DFT results

According to r²SCAN, Co$_{16}$Fe$_{9}$Si$_{7}$ (Fm$\bar{3}$m, No. 225) has a magnetic moment of 1.61 μB per atom. According to r²SCAN, CPVW$_{2}$ (Cmcm, No. 63) has a shear modulus of 90 GPa and a Young's modulus of 241 GPa. At the r²SCAN level, MoN$_{2}$Zn (P6$_{3}$/mmc, No. 194) shows a volume of 9.9 Å³ per atom. At the GGA-PBE level, Br$_{4}$ClLuRb$_{2}$ (Cmcm, No. 63) shows a density of 3.63 g/cm³, an energy above competing phases of -4 meV/atom and a cohesive energy of 3.49 eV/atom. According to r2SCAN+rVV10, Tl2SiF6 (Fm-3m) has a shear modulus of 7 GPa and a Young's modulus of 18 GPa. At the GGA-PBE level, B$_{2}$BaF$_{6}$O (C2/c, No. 15) shows a magnetic moment of 0.00 μB per atom. At the r2SCAN+U+rVV10 level, VI$_{3}$ (vanadium(III) iodide) (P6$_{3}$/mcm, No. 193) shows a density of 5.00 g/cm³ and an energy above competing phases of 31 meV/atom. Experiment gives VI3 (phase not stated) a density of 5.2 g/cm³. According to r²SCAN, AuGe$_{6}$Tb$_{2}$ (Amm2, No. 38) has a formation energy of -0.41 eV per atom. According to r2SCAN+U, diaspore-type FFeHO has a volume of 9.9 Å³ per atom. At the an optimally tuned hybrid level, CaN$_{2}$Ti (Pmmn, No. 59) shows a computed band gap of 1.76 eV. According to r2SCAN+rVV10, InSnTe (R$\bar{3}$m, No. 166) has a density of 5.63 g/cm³, an energy above competing phases of 15 meV/atom and a cohesive energy of 3.12 eV/atom. According to GGA-PBE, CdCl$_{4}$Cr (I4$_{1}$md, No. 109) has a volume of 25.6 Å³ per atom. At the r²SCAN level, Co$_{8}$Fe$_{7}$Sb (Pm$\bar{3}$m, No. 221) shows a volume of 12.0 Å³ per atom. At the an optimally tuned hybrid (PBE-based) level, ordered Cs$_{0.5}$Na$_{0.5}$H (P4/nmm, No. 129) shows a tuned share of exact exchange at short range of 42.9 % and a spread of the Wannier function that it's tuned on of 2.38 Å². According to r2SCAN+U, CuF$_{4}$Mn (P$\bar{1}$, No. 2) has a formation energy of -2.38 eV per atom. At the HSE level, Ba$_{4}$Bi$_{5}$K$_{7}$ (I$\bar{4}$, No. 82) shows a computed band gap of 1.10 eV.